| compound | symmetry | case | functional | remark | result |
|---|---|---|---|---|---|
| hydroxylated m-HfO2(-111) with 2.3 terminal and 2.3 bridging OH groups per nm² | - | band of the antisymmetric Hf-O stretch of O bonded to three Hf and Ru (one mode per cell) at the reacting site after the step O-H* + Ru(EtCp)(dmpd) → O-Ru(EtCp)* + Hdmpd (dmpd = 2,4-dimethylpentadienyl), 1.3 nm² cell | DFT (PBEsol) | such values missed their lab check in r2SCAN+rVV10; the product may have lower forms; less sure, as it couples to atoms that were held | harmonic frequency 601 cm-1 |
| bare Cu(111) slab | - | Sn atom (in H2Sn; bonded to 2 H, and to 3 Cu of the surface) of reacted SnH4 (split into H2Sn (on Cu) and 2 × H (on Cu)), coverage 1.14 per nm² | PBEsol ΔSCF on r2SCAN+rVV10 geometries | its lab check passed, but had no case like this; its calibration, in a metal, may not carry over; other products may be lower | EB(Sn 3d5/2) (EF = 0, calibrated to one experimental line) 484.91 eV |
| amorphous In-Ga-Zn oxide (In:Ga:Zn = 3:1:1) | - | Ga atom (bonded to 4 O at 1.81 to 1.88 Å), defect-free, quenched sample 8 | DFT (r2SCAN) | such values missed their lab check; a learned potential made the glass | ⁷¹Ga quadrupolar coupling constant C_Q -14.4 MHz; η (EFG) 0.41 |
| adsorbate-free Ni(111) surface | - | ordered monolayer of the phosphonic acid C18H39O3P (R-PO(OH)2 → RPO3* + H2, R = octadecyl), 3.85 molecules per nm², 1 per cell | rev-vdW-DF2 | not checked against measurements | average reaction energy per adsorbate (uncoated surface and gas as reference, negative = favourable) -1.81 eV; grafting energy per unit area from the vapour onto the ungrafted surface (negative = favourable) -7.0 eV/nm²; bare-substrate work function 5.39 eV |
| bixbyite In2O3 exposing an adsorbate-free (111) plane | - | surface In atom (bonded to 5 O, and to F of the adsorbate; 0.9 Å below the adsorbate-free surface's top heavy atom; one of 2 alike) beside reacted SiF4 (split into F3Si (on O) and F (on In)), coverage 0.56 per nm² | HSE06 ΔSCF on r2SCAN+rVV10 geometries | its lab check passed, but had no case like this; its calibration, in a metal, may not carry over; other products may be lower | In 3d5/2 BE (vs. E_vac of the adsorbate-free surface, one-point calibration to experiment) 449.69 eV |
| LaCl3(10-10) surface | - | reaction La* + 3 Cl* + N2H4(g) → La vacancy + LaCl3(N2H4)(g) at a top La atom (originally bonded to 8 Cl), 1.96 nm² cell | HSE06-D3(BJ)//r2SCAN+rVV10 | not checked against measurements | overall reaction energy, normalized per atom removed 3.82 eV |
| near-interface N_O in an a-HfO2/a-InGaZn4O7 stack | - | 0.2 Å into the amorphous InGaZn4O7 from interface 2, at a site bonded to 2 Hf + 1 Zn | hybrid DFT (HSE06) | one site in one model; one charge is only metastable; the glass itself may hold the carrier; this method missed its lab check | Et − Ev (+1/0), a-InGaZn4O7 2.51 eV; trap depth below the conduction band of amorphous InGaZn4O7, +1/0 transition -0.04 eV; Et − Ev (+1/0), a-HfO2 2.53 eV; trap depth below the conduction band of amorphous HfO2, +1/0 transition 3.02 eV; Et − Ev (0/-1), a-InGaZn4O7 2.66 eV; trap depth below the conduction band of amorphous InGaZn4O7, 0/-1 transition -0.19 eV |
| a-GaZnO (Ga:Zn = 1:1) | - | Zn atom (with a share of the trapped electrons; neighbours O at 1.94, 2.01 and 2.16 Å; nearest metal Ga at 2.53 Å; 1.73 Å from the defect) at an O vacancy with one H 2.5 Å away (charge -1; as H on metal; the missing O was bonded to 1 Ga and 2 Zn; the metals nearest to the vacant site are Ga at 1.6 Å, Zn at 1.7 Å, Zn at 2.2 Å, Ga at 2.9 Å and Ga at 3.3 Å) | HSE06 ΔSCF on r2SCAN geometries | not checked against measurements; a learned potential made the glass; metals trap two of the electrons; without the cell's charged background, about 0.2 eV higher per unit of positive charge | Zn 2p binding energy relative to the average for zinc in the defect-free film -0.26 eV |
| anatase titanium dioxide | I41/amd | migration of the Fe interstitial, path: the lowest for long-range travel, charge +3 | DFT (r2SCAN) | the supercell may bias an open shell's anisotropy; not checked against measurements | Em(ΔV/V0 = -1.5%, hydrostatic strain) 0.796 eV; Em(ΔV/V0 = +1.5%, hydrostatic strain) 0.776 eV; migration barrier Em (ε_biaxial = -2%, (001) plane) 0.675 eV; migration barrier Em (ε_biaxial = +2%, (001) plane) 0.914 eV; activation energy for migration in the most favorable orientation, uniaxially stressed along [100] to -1% strain 0.717 eV; activation energy for migration in the most favorable orientation, uniaxially stressed along [100] to +1% strain 0.774 eV |
| tetragonal (P42/nmc) ZrO2 with uncompensated O vacancies on 3.12% of the O sites | - | clamped to the polar phase's (111) plane at -2% biaxial strain, in its own lowest orientation, Zr32O62 cell | r2SCAN+rVV10 | - | average bond distance of O to its bonded neighbors 2.145 Å |
| single Cl atom bound to the Al/Rh-terminated RhAl(110) slab already bearing 7.9 P adatoms per nm² | - | 1.01 nm² cell | rev-vdW-DF2 | the layer has a lower arrangement that the search missed; the search may have missed a lower arrangement of the layer | q_ads (Bader) -0.78 e; ΔΦ_ads 0.32 eV; highest harmonic vibrational frequency of the adsorbate 270 cm-1 |
| a-InGaO (In:Ga = 3:1) | - | In atom (bonded to 6 O at 2.10 to 2.36 Å) (the 2nd highest in coupling of 3 such), defect-free, quenched sample 8 | DFT (r2SCAN) | such values missed their lab check, which had only other elements; a learned potential made the glass | indium-115 quadrupolar coupling C_Q -180 MHz; η (EFG) 0.83 |
| amorphous In-Ga-Zn oxide (In:Ga:Zn = 1:3:2) | - | O atom (bonded to 1 In, 1 Ga and 2 Zn; 2.77 Å from the defect) at an O vacancy holding one H (charge +1; as H on metal; the missing O was bonded to 3 Ga; nearest metals Ga at 1.8 Å, Ga at 1.8 Å, Ga at 3.3 Å, Ga at 3.4 Å and Ga at 3.4 Å) | DFT (r2SCAN) | not checked against measurements; a learned potential made the glass; without the cell's charged background, about 0.2 eV higher per unit of positive charge; with the core hole its sign may differ | initial-state chemical shift of the O 1s binding energy from its mean in the defect-free film 0.64 eV; ΔEB(O 1s, initial state) with respect to the same site in the defect-free cell 0.15 eV |
| a bilayer of α-In2Se3-type Al2Se3 (fourfold side up) on α-In2Se3-type Al2Se3 (fourfold side down) in AbBcA BaCcB stacking | - | sites lettered from the bottom, anions in capitals | rev-vdW-DF2 with spin-orbit coupling | not checked against measurements | interlayer electrostatic potential difference (top minus bottom, averaged over each layer's atoms) 23.4 mV |
| gaseous SeBr(NH2) | - | name: amidobromoselenium | binary-encounter-Bethe (BEB) theory on Hartree-Fock orbitals with an ωB97M-V threshold | this method missed its lab check | maximum of the total ionization cross section σ_ion(E) for electron collisions 10.5 Å² |
| Mo-for-W substitution at the CSL interface of tetragonal WSi2(110) and TiN(111) (Ti-terminated) | - | substituting for W 3.4 Å from the interface plane, one solute atom per 0.71 nm², matched at 4:9 surface cells, rotated by 0.2°, TiN strained by 1.2% and 0.4% | DFT (r2SCAN) | not checked against measurements; an idealized interface, with no sites tried inside the TiN | segregation energy E_seg (zero: solute substituting in bulk WSi2, negative: bound) -0.01 eV |
| a-InGaO (In:Ga = 2:1) | - | In atom (bonded to 5 O at 2.09 to 2.17 Å), defect-free, quenched sample 5 | DFT (r2SCAN) | such values missed their lab check, which had only other elements; a learned potential made the glass | indium-115 quadrupolar coupling C_Q -149 MHz; η (EFG) 0.76 |
| amorphous In-Ga-Zn oxide (In:Ga:Zn = 10:1:1) | - | In atom (bonded to 6 O; to 5 O without the defect; 2.84 Å from the defect) at an O vacancy holding two H (charge +2; as one H on metal and a hydroxyl; the missing O was bonded to 2 In and 1 Ga; nearest metals Ga at 1.8 Å, In at 2.0 Å, In at 2.3 Å, In at 3.2 Å and In at 3.5 Å) | DFT (r2SCAN) | not checked against measurements; a learned potential made the glass; without the cell's charged background, about 0.2 eV higher per unit of positive charge; with the core hole its sign may differ | initial-state chemical shift of the In 1s binding energy from its mean in the defect-free film 0.59 eV; ΔEB(In 1s, initial state) with respect to the same site in the defect-free cell 0.41 eV |
| bare amorphous Al2O3 | - | one impact of a neutral 15 eV Ar atom, incident along the normal, on a line that passes 0.79 Å from O 0.6 Å below the top and 0.88 Å from Al 1.2 Å below the top, slab at 0 K, depths below the host's highest atom, negative above it | r2SCAN molecular dynamics | the total energy wasn't well conserved; one trajectory, not a mean; a learned potential made the glass | kinetic energy of the impinging particle at a simulation time of 70.8 fs 1.51 eV; kinetic energy of the impinging particle at a simulation time of 93.1 fs 1.57 eV; kinetic energy of the impinging particle at a simulation time of 117.1 fs 1.56 eV |
| metal-ferroelectric-metal stack of (111)-oriented Pca2_1 Hf0.5Zr0.5O2 and Rh(111) electrodes at zero bias | - | 6 cation planes thick, ordered alloy, fcc Rh strained to fit the film, abrupt single-domain model, polarization counted from cubic fluorite, with 1/2 F added for each outermost cation at its top interface, polarized toward the top interface | r2SCAN+rVV10 | not checked against measurements; rough, as the potential in the film isn't linear; the film became distorted at an interface | electric field in the film perpendicular to the interfaces (positive in the polarisation direction) 1.8 MV/cm |
| fluorinated wurtzite ZnO(10-10) with 11.9 F per nm² | - | surface Zn atom (bonded to 3 O and 2 F; 1.4 Å below the adsorbate-free surface's top heavy atom) beside intact adsorbed iPrOH, coverage 0.75 per nm² | HSE06 ΔSCF on r2SCAN+rVV10 geometries | its lab check passed, but had no case like this; the surface is metastable, as it has a lower form; a bond of the surface opens | Zn 2p3/2 core-level shift with respect to the substrate line 0.16 eV |
| a-Ga2O3 | - | O atom (bonded to 3 Ga; 3.92 Å from the defect) at an O vacancy (charge 0; the missing O was bonded to 3 Ga; nearest metals Ga at 2.1 Å, Ga at 2.1 Å, Ga at 2.3 Å, Ga at 3.0 Å and Ga at 3.2 Å) | DFT (r2SCAN) | such values missed their lab check; a learned potential made the glass | oxygen-17 quadrupolar coupling C_Q 5.98 MHz; η (EFG) 0.27 |
| gaseous Fe(C4H6)(CO) | - | name: (butadiene)(carbonyl)iron | binary-encounter-Bethe (BEB) theory on G0W0 levels//ωB97X-D3(BJ) | not checked against measurements; spin-contaminated | electron-impact total ionization cross section (TICS) at 8 eV 0.130 Å²; electron-impact total ionization cross section (TICS) at 10 eV 0.742 Å²; electron-impact total ionization cross section (TICS) at 12 eV 1.57 Å²; electron-impact total ionization cross section (TICS) at 15 eV 3.20 Å²; electron-impact total ionization cross section (TICS) at 20 eV 6.72 Å²; electron-impact total ionization cross section (TICS) at 30 eV 12.1 Å² |
| amorphous In-Ga-Zn-O (In:Ga:Zn = 1:2:1) | - | Ga atom (bonded to 4 O; to 5 O without the defect; 2.32 Å from the defect) at an O vacancy (charge +2; the missing O was bonded to 1 In and 3 Ga; nearest metals In at 2.0 Å, Ga at 2.3 Å, Ga at 2.3 Å, Ga at 2.6 Å and Ga at 3.4 Å) | LAK on r2SCAN geometries | such values missed their lab check; a learned potential made the glass; includes a lasting rearrangement of the glass | ⁷¹Ga quadrupolar coupling constant C_Q -13.6 MHz |
| GaAs(110), with one OH on each top Ga and one H on each top As | - | band of the antisymmetric Si-C stretch of CH3 bonded to Si (mixed with the rock of CH3 bonded to Si; 2 modes per cell) at the reacting site after the step O-H* + SiMe3(NMe2) → O-SiMe3* + HNMe2, 1.4 nm² cell | r2SCAN+rVV10 | not checked against measurements; the product may have lower forms | IR intensity per cell with the field normal to the surface 0.1 km/mol |
| elementary step Co(CH3C(O)CHC(CH2)O)(acac)2* -> Co(acac)2* + CH3C(O)CHC(CH2)O* over Co(0001) | - | acac: acetylacetonate | rev-vdW-DF2 | this method puts whole depositions too far uphill | surface reaction energy ΔE, each adsorbate in its own cell -0.42 eV |
| clean TiN(100) | - | Si atom (in SiH3; bonded to 3 H, and to 2 Ti of the surface) of the adsorbed product of the step SiH4 → SiH3* + H*, coverage 0.86 per nm² | r2SCAN ΔSCF on r2SCAN+rVV10 geometries | its lab check passed, but had no case like this; the program warned about the relaxation's electronic state; the product may have lower forms | EB(Si 2p3/2) (EF = 0, calibrated to one experimental line) 99.69 eV |
| gaseous Pt(OH) | - | name: hydroxoplatinum | binary-encounter-Bethe (BEB) theory on G0W0 levels//ωB97X-D3(BJ) | not checked against measurements | electron-impact total ionization cross section (TICS) at 10 eV 0.200 Å²; electron-impact total ionization cross section (TICS) at 12 eV 1.10 Å²; electron-impact total ionization cross section (TICS) at 15 eV 2.56 Å²; electron-impact total ionization cross section (TICS) at 20 eV 4.70 Å²; electron-impact total ionization cross section (TICS) at 30 eV 7.33 Å²; electron-impact total ionization cross section (TICS) at 50 eV 9.37 Å² |
| reaction HfCp2* → Hf(cyclo[CCHCHCHCH])(Cp)* + H* on Hf/N-terminated HfN(100) | - | - | harmonic transition-state theory on optB88-vdW//rev-vdW-DF2 | the same calculation in rev-vdW-DF2 missed its lab check on barriers | log10(kf/s⁻¹) at 200 °C 5.6; log10(kf/s⁻¹) at 300 °C 6.9; log10(kf/s⁻¹) at 400 °C 7.8; log10 of the site-normalized backward rate constant in s⁻¹ at unit coverages, 300 °C -1.8 |
| In3AlAs4 | P-43m | Pd at the In position (Pd_In), an ordered alloy | r2SCAN+rVV10 with HSE06 band edges | - | most positive thermodynamically stable charge state 1 e; lowest stable charge state -1 e |
| Cu diffusion along the Σ5 (001) twist grain boundary in fcc Rh | - | - | DFT (r2SCAN) | this method missed its lab check; may depend on the cell's width | E(Cu interstitial or interstitialcy) − E(most stable Cu state there) 1.21 eV |
| SiH2I2 adsorbed on the Co/Si-terminated (100) surface of CoSi at an acetylacetonate precoverage of 2.6 nm⁻² | - | 1.56 nm² cell, acac: acetylacetonate | r2SCAN+rVV10//rev-vdW-DF2 | the same calculation in rev-vdW-DF2 missed its lab check on clean surfaces; it may split as it lands; the slab's lower magnetic state isn't used | surface binding energy of the adsorbate, Eb (negative if bound) -1.20 eV |